MgBeAl4Si2N8 (P1), (110) surface | r2SCAN (remark: may be polar) | surface energy per unit area 2.3 J m-2
weberite-type Ag2NiCrF7 (Imma) | r2SCAN+U | compression modulus 88 GPa
monoclinic N5 Nb1 Ni1 Ti2 (#8) | HSE06 | atomic volume 11 Å3/atom
cubic Ni2TiO4 (nickel orthotitanate) (#227), (1 1 0) surface | r2SCAN+U | surface energy per unit area 1.7 J m-2
monoclinic Ca1 Mo1 Sr1 Te4 (#10) | r2SCAN+rVV10 | net magnetic moment μ 0.0 μB per atom
orthorhombic Co5 Pd3 (#47) | r2SCAN | density ρ 10.22 g cm⁻³ | energy above the convex hull of competing phases 11 meV atom⁻¹ | energy of cohesion 4.49 eV per atom | density of states at the Fermi energy 0.78 per eV per atom
orthorhombic Ni4 Si1 Sr1 (#65) | r2SCAN | formation energy from the elements -0.3 eV per atom
Sr5Fe3F19 (Cc) | r2SCAN+U | formation energy from the elements -3.5 eV per atom
B2 VRu, ISPIN = 1 | r2SCAN | density ρ 9.48 g cm⁻³ | energy of cohesion 5.76 eV per atom | density of states at the Fermi energy 1.482 per eV per atom
TlSbS2 (R-3m) | r2SCAN+rVV10 | net magnetic moment μ 0.0 μB per atom
triclinic B3 Pt1 Zr3 (#1) | r2SCAN (remark: the magnetic order is undecided) | net magnetic moment μ 0.0 μB per atom
cubic Co4 Mn1 Y1 (#216) | revTPSS | atomic volume 13 Å3/atom
La3CuO5 (P21/m) | r2SCAN+rVV10 | density ρ 6.01 g cm⁻³ | energy above the convex hull of competing phases 48 meV atom⁻¹ | energy of cohesion 6.62 eV per atom
hexagonal Ge1 Mn2 Sn1 (#191) | r2SCAN | net magnetic moment μ 1.2 μB per atom
tetragonal Ge1 O6 V2 (#136) | r2SCAN+U | largest local moment 0.81 Bohr magnetons | magnetic polarization J 0.00 T | FM stabilisation energy against the most favourable competing order -9 meV per magnetic atom
tetragonal Co4 Fe4 Ga1 Pt1 (#123) | r2SCAN | net magnetic moment μ 0.0 μB per atom